Calculated properties

VCoSiGe in Pmm2, superlattice, 1/1 stacking by r²SCAN => formation energy -0.2 eV per atom
Cu2AuGaSe4 in I-42m by MACE-MPA-0 (machine-learned potential) => formation energy -0.3 eV per atom